We ran scalar-relativistic r2SCAN on a pair of neutral Cu and Rb atoms in vacuum (lowest electronic state found, unrestricted calculation) and found that its expectation value of S² at a separation of 0.25 Å is 0.00, its expectation value of S² at a separation of 0.3 Å is 2.01, its expectation value of S² at a separation of 0.35 Å is 2.01, its expectation value of S² at a separation of 0.4 Å is 2.01, its expectation value of S² at a separation of 0.45 Å is 2.01 and its expectation value of S² at a separation of 0.5 Å is 2.01.